First-principles data

Formula	Symmetry	System	Theory	Result
InBSb2	P-4m2, tetragonal	under uniaxial strain of -1% in the [100] direction	vdW-DF-cx	calculated E_gap 0.00 eV
KAg3ZrSe4	P-43m, cubic	under uniaxial strain of -0.8% in the [110] direction	r²SCAN	calculated minimum direct band gap 2.126 eV